Simulation summary

With r2SCAN + transition-state theory with r2SCAN vibrations, we obtain for the Al adatom on Li-terminated L12 Al3Li(100) (most stable rearrangement of the surface atoms found with 1×1 periodicity) (remark: this method missed its lab check on pure metals' adatoms; its lowest form is Al on Li's site plus Li adatom; may not be converged with the cell's size; this form of the face wouldn't be stable in equilibrium) a log10 of the defect's own diffusion coefficient in cm²/s at 300 °C of -3.4, a log10 of the surface mass-transport diffusivity δD in cm³/s at 100 °C (stoichiometric crystal) of -15.3, a log10 of the surface mass-transport diffusivity δD in cm³/s at 300 °C (stoichiometric crystal) of -12.8 and a log10 of the surface mass-transport diffusivity δD in cm³/s at 400 °C (stoichiometric crystal) of -12.1.
Calculations on the etch step (*Si)(*SiH)2Si(OH) + H2O(g) → (*SiH)2Si(OH)2 + *SiH (H2O breaking the Si-Si back bond) on (110)-oriented silicon in which every top surface atom carries one H atom (in-plane cell area of 1.25 nm²) with rev-vdW-DF2//r2SCAN+rVV10 (remark: r2SCAN+rVV10 missed its lab check on barriers) yield an activation barrier (from the adsorbed state) of 1.44 eV, a transition-state energy (relative to the separated reactants) of 1.06 eV and a reverse barrier of 1.51 eV.
Calculations on gaseous Ni(C2H4)(CO)3⁺ (doublet, cation of: tricarbonyl(ethylene)nickel) with ωB97X-D3(BJ) yield a shortest Ni-C distance (center to ligand) of 1.972 Å, a longest Ni-C distance (center to ligand) of 2.293 Å, a smallest C-Ni-C angle of 99 degrees, a largest C-Ni-C angle of 118 degrees, a smallest C-Ni-C2H4 angle of 104 degrees and a largest C-Ni-C2H4 angle of 116 degrees.
With r2SCAN meta-GGA, we obtain for Al substituting for Si at the coincidence interface of C54 TiSi2(001) with Si-terminated 3C-SiC(111) (substituting for Si 3.2 Å from the interface plane, one solute atom per 0.59 nm², matched at 3:7 surface cells, rotated by 10.7°, SiC strained by 1.6% and 1%, with a the shortest axis and c the longest) (remark: not checked against measurements; an idealized interface, with no sites tried inside the SiC) a segregation energy from a substitutional site in bulk TiSi2 (negative if bound) of -0.47 eV.
With transition-state theory on r2SCAN+rVV10, we obtain for TiCl4 adsorbed on TiN(111) capped by 1 ML O in the next-layer N positions, with one in three O bearing H (supercell area of 0.93 nm²) (remark: not checked against measurements) a Arrhenius activation energy of molecular desorption (250 °C) of 0.87 eV, a log10 of the prefactor of molecular desorption in s⁻¹ (250 °C) of 17.7, a log10 of the rate constant of molecular desorption in s⁻¹ (150 °C) of 7.3, a log10 of the rate constant of molecular desorption in s⁻¹ (250 °C) of 9.3, a log10 of the rate constant of molecular desorption in s⁻¹ (350 °C) of 10.7 and a log10 of the rate constant of molecular desorption in s⁻¹ (450 °C) of 11.6.
With PBE0-D3(BJ)//ωB97X-D3(BJ), we obtain for the gas-phase dissociative ionization e⁻ + OsMe4 → OsMe3 + CH3⁺ + 2 e⁻ (remark: not checked against measurements) a thermochemical threshold energy at 0 K of 12.94 eV.
Calculations on the gas-phase addition WOCl4 + HCl → W(OH)Cl5 with PBE0-D3(BJ)//ωB97X-D3(BJ) (remark: not checked against measurements) yield a reaction enthalpy at 298 K of 24.4 kJ/mol.
With HSE06 ΔSCF on r2SCAN+rVV10 geometries, we obtain for a surface Si atom (bonded to 3 N, and to Cl of the adsorbate; 0.2 Å below the adsorbate-free surface's top heavy atom) beside reacted SiCl4 (split into Cl3Si (on N and Si) and Cl (on Si)) on bare β-Si3N4(0001) (coverage 0.67 per nm²) (remark: its lab check passed, but had no case like this; the surface is metastable, as it has a lower form; other products may be lower) a core-level Si 2p3/2 binding energy (from the vacuum level of the adsorbate-free surface, calibrated to one measured line) of 108.04 eV and a core-level Si 2p3/2 binding-energy shift (relative to the substrate's own line) of 1.23 eV.
Calculations on one V atom on unsupported monolayer h-BN with one missing N atom (where the adatom comes to rest from above, 2D periodic sheet model with 71 atoms) with HSE06+rVV10 on r2SCAN+rVV10 geometries yield a highest filled level relative to the vacuum (on the atom's side) of -4.18 eV and a lowest empty level relative to the vacuum (on the atom's side) of -2.10 eV.
With RPBE//r2SCAN+rVV10, we obtain for (benzene)(1,3-cyclohexadiene)ruthenium adsorbed on bare Pt(111) (1.07 nm² cell) (remark: not checked against measurements; a lower, reacted state exists; its electronic state is in doubt) a molecular adsorption energy (negative if bound) of 0.35 eV.
Calculations on wurtzite Al0.75Sc0.25N with Zr on 18.8% of the cation sites and compensating vacancies on 6.25% of the cation sites (stress-free, one quasi-random Al24Sc12Zr9N48 cell) with DFT (PBEsol) (remark: the same calculation in r2SCAN+rVV10 missed its lab check) yield an electromechanical coupling kt² of 25.2 %.
With ωB97M-V//PBE0-D3(BJ), we obtain for the gas-phase reaction La(iPr-fmd)3 → La(iPr-fmd)2 + iPr-fmd (iPr-fmd: N,N'-diisopropylformamidinato) (remark: not checked against measurements) a bond dissociation enthalpy at 298 K of 493.9 kJ/mol, a Gibbs energy of reaction at 298 K and 1 bar of 425 kJ/mol, a Gibbs energy of reaction at 500 K and 1 bar of 375 kJ/mol and a Gibbs energy of reaction at 700 K and 1 bar of 325 kJ/mol.
Calculations on tetragonal (P42/nmc) Hf0.5Zr0.5O2 with Nb on 6.25% of the cation sites and N on 3.12% of the anion sites (stress-free, one quasi-random Hf15Zr15Nb2O62N2 cell) with HSE06 hybrid DFT (remark: the same calculation in r2SCAN+rVV10 missed its lab check; functionals disagree widely) yield a mean static permittivity (at fixed strain) of 55.9, a lowest principal static permittivity (at fixed strain) of 18.8, a middle principal static permittivity (at fixed strain) of 68.8 and a highest principal static permittivity (at fixed strain) of 80.1.
Calculations on a neutral B atom interacting with a neutral W atom in vacuum (lowest electronic state found, head-on collision, vs. center-of-mass energy) with scalar-relativistic ωB97M-V (remark: not checked against measurements) yield a distance of closest approach (at 1000 eV) of 0.4153 Å and a distance of closest approach (at 3000 eV) of 0.271 Å.
With DD-r2SCAN, we obtain for W_i in zinc-blende Si0.5Ge0.5 (alloy with ordered site occupancy, spin-only moment 1 μ_B at charge state +1, 0 μ_B at charge state 0) (remark: such barriers missed their lab check, and real ones can be far lower) a Marcus capture barrier (hole capture at charge 0) of 0.09 eV.
With harmonic transition-state theory on optB88-vdW//rev-vdW-DF2, we obtain for the reaction O3* → O2* + O* on Ru(0001) precovered with 1.3 (EtCp) per nm² (1.59 nm² cell) (remark: the same calculation in rev-vdW-DF2 missed its lab check on clean surfaces' barriers; an adsorbed state may be short-lived; only a state on top of the layer, and a chemisorbed one may have been missed; no saddle, as the path falls straight to the products; may be too fast, as any rise to the separated fragments isn't counted; a reactant or product has no intact minimum; further bonds break past the saddle) a log10 of the backward rate constant in s⁻¹ (300 °C, per site at unit coverages) of 2.8.